{"formula": "rhombohedral AlInPAs(11-20) surface", "sg": "R3m", "case": "thickness t = 8.2 Å", "xc": "DFT (PBE)", "ionization energy [eV]": 5.31}